Computed values

[HSE06] Heusler FeCo2Ge (space group Fm-3m), -0.8% axial strain in the [111] direction: density of states within about 0.2 eV of the Fermi energy = 0.117 states/eV per atom, degree of spin polarisation around EF = 99.93 %, largest on-site spin moment = 3.309 μB, elastic strain energy = 0.744 meV/atom, longitudinal stress in uniaxial tension (+) or compression (−) = -2.671 GPa
[LDA] trigonal PdAuIn2 (space group P-3m1), under biaxial strain of +3% in the (0001) plane: density of states within about 0.2 eV of the Fermi energy = 0.418 states/eV per atom, average vF = 9.255 10⁵ m/s, elastic strain energy = 18.42 meV/atom, average in-plane stress (tensile positive) = 4.726 GPa
[LDA] cubic CuGa7 (space group Fm-3m), in the AgGa7 lattice: density of states within about 0.2 eV of the Fermi energy = 0.331 states/eV per atom
[optB88-vdW] Ti3Ir2Ga3 (space group P-62m): density of states within about 0.2 eV of the Fermi energy = 0.413 states/eV per atom
[WC] tetragonal Ta2AgAl5 (space group P4/mmm): density of states within about 0.2 eV of the Fermi energy = 0.580 states/eV per atom
[LDA] tetragonal ScNb2Mn3 (space group P4/mmm), at a pressure of 2 GPa (remark: doubtful: the result may owe much to the strain of another method's geometry): density of states within about 0.2 eV of the Fermi energy = 0.951 states/eV per atom, degree of spin polarisation around EF = -43.41 %, largest on-site spin moment = 0.871 μB
[r2SCAN] tetragonal Mg2PtAg (space group P4/mmm): density of states within about 0.2 eV of the Fermi energy = 0.337 states/eV per atom, average vF = 8.151 10⁵ m/s, direction-averaged Drude plasma frequency = 7.404 eV, in-plane Drude plasma frequency = 7.092 eV, c-axis Drude plasma frequency = 7.991 eV, (ρλ)_avg over directions = 9.662 10⁻¹⁶ Ω m²
[mTASK] trigonal MgMn3Se2Te2 (space group P3m1), at a pressure of 8 GPa: density of states within about 0.2 eV of the Fermi energy = 0.371 states/eV per atom, degree of spin polarisation around EF = 43.81 %, largest on-site spin moment = 4.328 μB
[AM05] tetragonal ZnCoB (space group P4/nmm): density of states within about 0.2 eV of the Fermi energy = 0.231 states/eV per atom
[r2SCAN] orthorhombic CaScZn4 (space group Pmmm), under biaxial strain of -2% in the (001) plane: density of states within about 0.2 eV of the Fermi energy = 0.491 states/eV per atom, elastic strain energy = 6.534 meV/atom, average in-plane stress (tensile positive) = -2.858 GPa
[r2SCAN+SOC] orthorhombic copper germanium telluride (space group Imm2), under biaxial strain of -1% in the (010) plane: density of states within about 0.2 eV of the Fermi energy = 0.135 states/eV per atom, elastic strain energy = 1.771 meV/atom, average in-plane stress (tensile positive) = -1.074 GPa
[HSE06] Ru2Si (space group Fm-3m), at 12 GPa: density of states within about 0.2 eV of the Fermi energy = 0.765 states/eV per atom, average vF = 6.387 10⁵ m/s